Simulation summary

Co(CO)2 adsorbate on Co(0001) by rev-vdW-DF2 (remark: this method missed its lab check) → energy of formation from Co(s), CH4(g), H2O(g) and H2(g) 2.86 eV
ionizing collision of an electron with a free RuO2F molecule producing RuO2 + F⁺ + 2e by PBE0-D3(BJ)//ωB97X-D3(BJ) (remark: not checked against measurements) → minimum energy thermochemically required for the reaction at 0 K 21.49 eV